First-principles data

With DFT (LDA), we obtain for wurtzite Al$_{0.75}$Sc$_{0.25}$N containing 8.33 at.% boron relative to total cations (film orientation (0001), biaxial strain +2%, one Al$_{32}$Sc$_{12}$B$_4$N$_{48}$ SQS, switching path: uniform, via layered hexagonal) a spontaneous polarization (half the charge switched along c) of 108.2 μC/cm².
With scalar-relativistic r2SCAN, we obtain for an isolated Zr⁰–Lu⁰ atom pair (lowest electronic state found, unrestricted calculation) an expectation value of S² (2.4 Å apart) of 8.78.
With DFT (r2SCAN), we obtain for Nb substituting for Al at the unstable stacking fault for [001] slip on the (110) plane of RuAl (No. 221) (remark: this method probably overstates the magnetism) a Bader charge of Nb (on the site nearest the fault plane) of 1.29 e, a distance from Nb to its nearest atom (on the site nearest the fault plane) of 2.491 Å, a Bader charge of Nb (far from the fault) of 1.37 e and a distance from Nb to its nearest atom (far from the fault) of 2.62 Å.
Calculations on an O atom (neighbours Zn at 1.95 Å (which has 4 O), Zn at 1.96 Å (5 O), In at 2.14 Å (4 O), In at 2.62 Å (6 O); 2.73 Å from the defect) at interstitial H (charge -1; as H on metal; nearest metals In at 1.8 Å, Zn at 2.3 Å, Zn at 2.6 Å, Zn at 2.7 Å and In at 3.2 Å) in a-In-Zn-O (cation ratio In:Zn = 1:1) with r2SCAN ΔSCF (remark: not checked against measurements; a learned potential made the glass; usually not the lowest form at this charge; without the cell's charged background, about 0.2 eV higher per unit of positive charge) yield a core-level O 1s binding-energy shift (relative to its element's mean in the defect-free film) of -0.38 eV.
Calculations on CH$_2$NH$_2$(a) → CH$_2$NH(a) + H(a) on RhAl(110)-Al/Rh with harmonic transition-state theory on rev-vdW-DF2 (remark: this method missed its lab check on barriers) yield a log10 of the forward rate constant in s⁻¹ (200 °C) of 4.7, a log10 of the forward rate constant in s⁻¹ (300 °C) of 6.2, a log10 of the forward rate constant in s⁻¹ (400 °C) of 7.2 and a log10 of the backward rate constant in s⁻¹ (300 °C, per site at unit coverages) of 4.3.
Calculations on hcp Tl (r2SCAN-relaxed structure) with LAK + Boltzmann transport with a constant relaxation time (remark: the same calculation in r2SCAN missed its lab check on Hall coefficients for a constant mean free path) yield an ordinary weak-field Hall coefficient at 295 K (negative if electron-like) (field along a) of -1.21 ×10⁻¹⁰ m³/C, an ordinary weak-field Hall coefficient at 295 K (negative if electron-like) (field along c) of -0.744 ×10⁻¹⁰ m³/C and an ordinary weak-field Hall coefficient at 295 K (negative if electron-like) (averaged over directions) of -1.05 ×10⁻¹⁰ m³/C.
With DFT (r2SCAN), we obtain for a copper-on-nickel substitution in NiSi (No. 62) (remark: not checked against measurements) a solution energy (against bulk Cu and bulk Ni) of 1.36 eV.
Calculations on F-precovered Mo(110) (7.1 F per nm²) with adsorbed CHOH (lateral cell area: 1.12 nm²) with rev-vdW-DF2 (remark: the layer rearranges into a higher form than its reference, and a lower one may exist) yield a net Bader charge on the adsorbate of -0.76 e, a work function change on adsorption of -0.71 eV and a highest harmonic wavenumber of the adsorbate of 3499 cm-1.
With RPBE//r2SCAN+rVV10, we obtain for the etch step HBr(g) → Br (held as an anion, near the surface but with no covalent bond to it) + H (on 1 O) (HBr splitting its H-Br bond, starting over Hf and O) on amorphous HfO$_2$ (6.7 OH/nm²) (A = 1.19 nm² per surface cell) (remark: not checked against measurements; one patch of a glass that a learned potential made) an adsorption energy before reaction (negative if bound) of 0.02 eV and a reaction energy (from the separated reactants to the product) of -0.77 eV.
With HSE06//r2SCAN+rVV10, we obtain for the removal of one surface atom as CCl4(g) on 4H-SiC(0001), with one H on each top Si atom, after adsorbing 4.1 HCl per nm² (A = 0.98 nm² per surface cell) (remark: not checked against measurements; a rebuilt layer, which a real surface needn't reach; an upper bound; on the hexagonally stacked one of this polytype's two terraces) a removal energy (at the easiest site found, with any ligands taken from the surface) of 10.88 eV.
Calculations on aqueous [WO2(C6H5O7)(OH)]²⁻ (distorted octahedral, singlet, ligand bound by 1 alcohol O and 2 carboxyl O, protonated at carboxyl O; ligand, in any protonation state: citrate) with B3LYP-D4/C-PCM with no outer waters yield a O-H bond length of the most positive H of 0.970 Å, a zero-point energy of 361.8 kJ/mol and a coordination number of W of 6.
Calculations on conversion of surface-bound cyclo[C(CHCH$_2$)CHCHCHCHCH] to cyclo[C(CHCH)CHCHCHCHCH] by O adatoms, with OH* as co-product, on Ru(10-11) with harmonic transition-state theory on r2SCAN+rVV10//rev-vdW-DF2 (remark: the same calculation in rev-vdW-DF2 missed its lab check on barriers) yield a log10 of the forward rate constant in s⁻¹ (200 °C, per site at unit coverages) of -1.4, a log10 of the forward rate constant in s⁻¹ (300 °C, per site at unit coverages) of 1.2, a log10 of the forward rate constant in s⁻¹ (400 °C, per site at unit coverages) of 3.0 and a log10 of the backward rate constant in s⁻¹ (300 °C, per site at unit coverages) of 3.7.
With r2SCAN+rVV10, we obtain for the reaction In* + 3 F* + Hhfac(g) → In vacancy + InF2(hfac)(g) + HF(g) at a top In atom (originally bonded to 6 F) on InF3(01-12) (1.17 nm² cell) (remark: this method missed its lab check on which materials etch) an overall reaction energy per atom removed of 4.26 eV.
Calculations on the gas-phase reaction V(NMe2)4 + HF → VF(NMe2)3 + HNMe2 with transition-state theory on ωB97M-V//PBE0-D3(BJ) (remark: not checked against measurements; the reactants first form a complex; the barrier from the reactants' complex may be much higher) yield a log10 of the rate per molecule in s⁻¹ under 100 Pa of the co-reactant (200 °C) of 5.9, a log10 of the rate per molecule in s⁻¹ under 100 Pa of the co-reactant (300 °C) of 5.3 and a log10 of the rate per molecule in s⁻¹ under 100 Pa of the co-reactant (400 °C) of 4.9.
Calculations on the removal of one surface atom as H2O(g) on bixbyite-type Y$_2$O$_3$(111) with 6.2 HCl per nm² adsorbed on the clean surface (A = 1.94 nm² per surface cell) with rev-vdW-DF2//r2SCAN+rVV10 (remark: not checked against measurements; a rebuilt layer, which a real surface needn't reach; an upper bound) yield a removal energy (at the easiest site found, with any ligands taken from the surface) of 0.72 eV.
With PBEsol + Landauer transport, we obtain for Cu at the Σ5 (210)[001] symmetric tilt grain boundary in fcc Ir (substituting for Ir, 1.21 solute atoms per nm²) (remark: the same calculation in r2SCAN missed its lab check on pure metals' clean boundaries; may not be converged) a specific resistance added to the clean boundary's of 0.112 fΩ m², a specific resistance of 0.560 fΩ m², a mean electron reflection probability of 53.6 % and a Landauer conductance per area of 0.9574 ×10¹⁵ S/m².
Calculations on O interstitial in amorphous In-Ga-Zn-O (In:Ga:Zn = 1:3:6) (site hosting a peroxide anion at net defect charge 0, cation–O distances 1.88 Å (Ga) and 2.04 Å (Zn) for one atom, 1.99 Å (Ga) and 2.00 Å (Zn) for the other) with hybrid DFT (HSE06) (remark: a learned potential made the glass; not checked against measurements, and a related check on crystals missed; a single hole may be bound too weakly; one site in one model; a lower form of another sort isn't counted) yield a transition level below conduction band (0/-1) of 0.46 eV, a transition level below conduction band (-1/-2) of 1.72 eV, a transition level above valence band (0/-1) of 2.16 eV and a transition level above valence band (-1/-2) of 0.90 eV.
With CCSD(T)-corrected RPA+rSE//r2SCAN+rVV10, we obtain for AlCl3 on free-standing single-layer h-BN (adsorbed as the whole molecule, 0.74 per square nanometre) (remark: not checked against measurements; counts from the monomer, though the vapour can be largely dimers) an adsorption energy (negative if bound) of -0.73 eV.
With r2SCAN with HSE06 band edges, we obtain for a hafnium-on-gallium substitution in GaP (remark: this method missed its lab check) a highest stable charge of 1 e and a lowest stable charge of -1 e.
Calculations on gas-phase negative ion formation via e⁻ + WCl$_2$Br$_3$ → WCl$_2$Br$_2$⁻ + Br with ωB97M-V//ωB97X-D3(BJ) (remark: not checked against measurements; far from the other functionals) yield a thermochemical threshold energy at 0 K of -0.52 eV.
Calculations on gaseous MnCp(OH) (name: (cyclopentadienyl)(hydroxo)manganese) with ωB97M-V//ωB97X-D3(BJ) (remark: spin-contaminated) yield a C 2p share of the orbital emptied by vertical ionization of 71 %, a Mn 3d share of the orbital emptied by vertical ionization of 18 %, a O 2p share of the orbital emptied by vertical ionization of 9 % and a root-mean-square radius of the orbital emptied by vertical ionization of 2.0 Å.
Calculations on the decomposition of SiHCl$_3$* to SiCl$_3$* + H* over silicon-terminated CoSi$_2$(111) with preadsorbed chlorine (9.0 atoms/nm²) (lateral cell area: 1.12 nm²) with harmonic transition-state theory on r2SCAN+rVV10//rev-vdW-DF2 (remark: the same calculation in rev-vdW-DF2 missed its lab check on clean surfaces' barriers; the barrier may be too high, as the path starts above the reactants' lowest state; the surface itself rearranges; the layer rearranges into a higher form than its reference, and a lower one may exist; may include a further rebuilding of the surface; may be too fast, as any rise to the separated fragments isn't counted) yield a log10 of the reaction probability per collision from the gas (300 °C, if the layer doesn't block it) of -27.1.
With rev-vdW-DF2, we obtain for the Mo(NH$_3$)Br adsorbate on the mixed molybdenum/nitrogen termination of beta-Mo$_2$N(001) a net Bader charge on the adsorbate of -0.08 e, a work function change on adsorption (one adsorbate per 1.08 nm²) of -0.83 eV and a highest harmonic wavenumber of the adsorbate of 3443 cm-1.
Calculations on the aqueous equilibrium [Pd(H2O)4]²⁺ + C3H4N2 ⇌ [Pd(C3H4N2)(H2O)3]²⁺ + H2O (ligand, in any protonation state: imidazole) with ωB97M-V/SMD//B3LYP-D4 with 12 explicit outer waters (remark: this method missed its lab check; the method's mean absolute error on like measurements is 1.8 log units; a structure keeps a stray imaginary mode) yield a log10 of the binding constant at 25 °C of 11.6 and a standard Gibbs energy of reaction at 25 °C of -66.5 kJ/mol.